Calculated properties

transition-state theory with Eckart tunneling on r²SCAN-D4//ωB97X-D3(BJ) gives the gas-phase abstraction MoHCp(CO)3 + CH3 → MoCp(CO)3 + CH4 (remark: not checked against measurements; overstated, as the saddle lies below the reactants) a log10 of the high-pressure-limit rate constant (cm³ molecule⁻¹ s⁻¹) at 100 °C of -11.8, a log10 of the high-pressure-limit rate constant (cm³ molecule⁻¹ s⁻¹) at 200 °C of -11.9, a log10 of the high-pressure-limit rate constant (cm³ molecule⁻¹ s⁻¹) at 300 °C of -12.0 and a log10 of the high-pressure-limit rate constant (cm³ molecule⁻¹ s⁻¹) at 400 °C of -12.0.
HSE06 hybrid DFT predicts that B on Al's site next to C on N's site in wurtzite AlN (space group P63mc) (charge 0, spin 1/2, about C1 symmetry, nucleus: N with 4 Al at 1.89 to 1.91 Å, 3.03 Å from the atom with the most spin) has a ¹⁴N Fermi contact hyperfine constant of 6.91 MHz, a ¹⁴N anisotropic hyperfine constant b (A∥ = a + 2b) of 2.77 MHz, an e²Qq/h (¹⁴N) of 0.36 MHz, an electric field gradient asymmetry parameter of 0.22, a net spin within the atom's Voronoi cell of 0.050 electrons and a net s-electron spin within the atom's projector augmented-wave sphere of 0.003 electrons.
rev-vdW-DF2 predicts that TaCl5 adsorbed on Si-terminated TaSi2(10-12) precovered with 6.5 I per nm² (1.53 nm² cell) (remark: the surface itself rearranges; an adsorbed state may be short-lived; the search may have missed a lower arrangement of the layer) has a maximum Ta-Cl bond length within the adsorbate of 2.34 Å.
LAK on r²SCAN geometries gives a Ga atom (neighbours O at 1.80, 1.84 and 1.92 Å; H at 1.59 Å; nearest metal Ga at 2.79 Å; 1.59 Å from the defect) at an O vacancy holding one H (charge -1; as H on metal; the missing O was bonded to 1 In and 2 Ga; nearest metals Ga at 1.9 Å, In at 2.0 Å, Ga at 2.5 Å, Zn at 2.7 Å and In at 3.1 Å) in a-In–Ga–Zn–O with cation ratio In:Ga:Zn = 1:2:1 (remark: such values missed their lab check; a learned potential made the glass; metals trap two of the electrons, and in HSE06 such forms are almost never as stable as charge +1; includes a lasting rearrangement of the glass) a ⁷¹Ga NMR quadrupolar coupling parameter C_Q of 22.2 MHz and a quadrupolar asymmetry parameter ηQ of 0.50.
r2SCAN meta-GGA gives Zr-site Ag in amorphous Ru50Zr50 (mean of the per-site values) (remark: not checked against measurements; a learned potential made the glass; some hops end in hardly any well; only 1 site gave a value; sites were chosen for an easy hop of the host's atom) a vacancy-mediated migration barrier into an adjacent Zr vacancy of 0.32 eV.
r²SCAN+rVV10 predicts that the removal of one surface atom as NH3(g) on amorphous Si2N2O surface carrying 1.7 NH2, 3.4 OH and 3.4 NH per nm², with 5.1 HF per nm² adsorbed (1.18 nm² surface cell) (remark: not checked against measurements; a rebuilt layer, which a real surface needn't reach; an upper bound; one patch of a glass that a learned potential made; the starting surface has a lower form) has a minimum removal energy over the sites sampled, any ligands coming from the surface of 0.66 eV.
DD-r²SCAN predicts that the N-La pair (N(O)–La(Zr)) in zirconium orthosilicate (ZrSiO4) (space group I41/amd) (most favourable atomic arrangement for each defect charge) (remark: the pair may not be bound; the supercell may bias an open shell's anisotropy; not checked against measurements) has a change in formation energy per unit tensile biaxial strain in the (001) plane for charge state -1 with the Fermi level at the valence band maximum of -386 meV/%, a strain sensitivity of the defect formation energy under [100] uniaxial tensile stress, signed minimum over orientations (q = -1, Fermi level at VBM) of -201 meV/% and a max. dE_f/dε over orientations (uniaxial stress ∥ [100], tensile ε > 0, q = -1, EF = E_VBM) of -166 meV/%.
r²SCAN molecular dynamics gives one impact of a neutral 25 eV Ar atom on bare α-quartz SiO2(0001), closed by siloxane bridges (incident along the normal, aimed at a point 0.1 Å from the highest Si atom, on a line that passes 1.57 Å from O at the top and 1.51 Å from O 0.1 Å below the top, slab at 0 K, depths below the host's highest atom, negative above it) (remark: one trajectory, not a mean) a net potential-energy increase ΔEp after 57.5 fs of 11.40 eV, a net potential-energy increase ΔEp after 74 fs of 10.34 eV, a net potential-energy increase ΔEp after 115.4 fs of 12.03 eV and a net potential-energy increase ΔEp after 530.5 fs of 3.00 eV.